DFT results

2H-MoS2 by r2SCAN+D3(BJ) => a-axis lattice constant 3.169 Å, c lattice constant 12.35 Å [experimental value: a = 3.15, c = 12.3 Å (2H)]
Ba2BiTaO6 (R-3), substitutional Sr impurity at the Ba site, substituted fraction x = 1/8 by r2SCAN => a-axis lattice constant 6.101 Å, c lattice constant 14.64 Å, avg. dopant–NN distance (3 neighbors) 2.546 Å, ΔV_atom/V_atom -0.271 %
Zr3SnN(100) surface (Cmcm), 6.9 Å thick by PBEsol => work function φ 3.40 eV
In7P5Sb2 (Cm) by r2SCAN => calculated HOMO-LUMO gap 0.000 eV